Ba4Nb2TeO12 in R3m by DFT (r2SCAN) -> number of electrons in occupied 5p states per Ba atom 5.9, barycentre of the filled part of the Ba 5p band referenced to the valence band edge Ev -10.24 eV, number of electrons in occupied 4d states per Nb atom 2.7, barycentre of the filled part of the Nb 4d band referenced to the valence band edge Ev -3.34 eV, number of electrons in occupied 5s states per Te atom 0.7, barycentre of the filled part of the Te 5s band referenced to the valence band edge Ev -8.89 eV
TlSbTe2 in R-3m, rhombohedral by r²SCAN+rVV10 -> electric field gradient (EFG) Vzz at tellurium nuclei -1.40 ×10²¹ V/m², (Vxx − Vyy)/Vzz at the Te site 0.00